Crystal & Symmetry & Case & Method & Remark & Result \\
\hline
MgZnO$_2$ & C222 & - & DFT-r2SCAN & without LO-TO splitting & maximum zone-center phonon frequency (no LO-TO splitting) 598 1/cm \\
Ni$_4$Sn$_5$Ge$_3$ & P$\bar{4}$3m & - & MACE-MPA-0 (machine-learned potential) & - & isotropic shear modulus μ (Hill approximation) 28.29 GPa; Young's modulus E in the Hill approximation 76.48 GPa; Γ-point frequency of the computational cell's topmost phonon branch 201.2 1/cm; mixing energy relative to NiSn$_2$ and NiGe$_2$ in the Fm$\bar{3}$m structure 24.33 meV/atom; Poisson's ratio (Hill) 0.352; longitudinal sound velocity v$_l$ (polycrystalline) 4.032 km s⁻¹ \\
CaSn2Sb & P4/mmm & -4.5% biaxial strain in the (001) plane & MS-B86bl & - & electronic density of states near the Fermi level (within about 0.2 eV) 0.490 states/eV per atom; average in-plane stress (tensile positive) -3.713 GPa \\
LaSc$_2$F$_3$At$_6$ & Cm & constrained to the LaY$_2$F$_3$At$_6$ lattice & r2SCAN+D3(BJ) & - & calculated bandgap energy 1.8 eV \\